Computed values

Crystal & Space group & Theory & Result \\
\hline
NaCdIrCl6 & P-31c & r²SCAN+rVV10 & average Bader volume of Na 9.4 Å3; average Bader volume of Cd 16.1 Å3; average Bader volume of Ir 14.8 Å3; average Bader volume of Cl 28.4 Å3 \\
KCdIn6 & P4/mmm & r²SCAN & average Bader volume of K 22.9 Å3; average Bader volume of Cd 24.4 Å3; average Bader volume of In 31.3 Å3 \\
aluminum & R-3m & r²SCAN & average Bader volume of Al 16.0 Å3 \\
Th6Mn23-type Y6Fe23 & Fm-3m & r²SCAN & average Bader volume of Y 16.2 Å3; average Bader volume of Fe 15.0 Å3 \\
Hf3Zn3N & Fd-3m & r²SCAN & average Bader volume of Hf 14.9 Å3; average Bader volume of Zn 16.7 Å3; average Bader volume of N 11.6 Å3 \\
YbRu2Si2 & I4/mmm & r²SCAN & average Bader volume of Yb 15.1 Å3; average Bader volume of Ru 19.7 Å3; average Bader volume of Si 14.1 Å3 \\
Pu2H2Br3Cl & P3m1 & r²SCAN+rVV10 & average Bader volume of Pu 19.2 Å3; average Bader volume of H 7.1 Å3; average Bader volume of Br 33.4 Å3; average Bader volume of Cl 29.1 Å3 \\
YbMn4Cm3O12 & Pm & r²SCAN+U & average Bader volume of Yb 12.4 Å3; average Bader volume of Mn 7.6 Å3; ⟨V_Bader⟩(Cm) 16.1 Å3; average Bader volume of O 11.9 Å3 \\
TiPd3Zn & C2/c & r²SCAN & average Bader volume of Ti 9.6 Å3; average Bader volume of Pd 17.2 Å3; average Bader volume of Zn 12.0 Å3 \\
Cu2TeI4 & I4/m & r²SCAN+rVV10 & average Bader volume of Cu 15.5 Å3; average Bader volume of Te 36.8 Å3; average Bader volume of I 38.7 Å3 \\
EuMn4Al8 & I4/mmm & r²SCAN & average Bader volume of Eu 18.6 Å3; average Bader volume of Mn 17.4 Å3; average Bader volume of Al 14.9 Å3 \\
Pa2PI2 & P-3m1 & r²SCAN+rVV10 & average Bader volume of Pa 22.3 Å3; average Bader volume of P 23.3 Å3; average Bader volume of I 41.7 Å3 \\
C19H16N2O2S & P-1 & r²SCAN+rVV10 & average Bader volume of C 9.8 Å3; average Bader volume of H 6.5 Å3; average Bader volume of O 15.5 Å3; average Bader volume of N 13.1 Å3; average Bader volume of S 26.1 Å3 \\
HfVB4 & Immm & r²SCAN & average Bader volume of Hf 10.7 Å3; average Bader volume of V 9.1 Å3; average Bader volume of B 8.5 Å3 \\
YCu2Sn2 & P4/nmm & r²SCAN & average Bader volume of Y 17.6 Å3; average Bader volume of Cu 16.9 Å3; average Bader volume of Sn 24.9 Å3 \\
Mg3CrBr8 & C2/m & r²SCAN+U+rVV10 & average Bader volume of Mg 5.9 Å3; average Bader volume of Cr 12.2 Å3; average Bader volume of Br 35.9 Å3 \\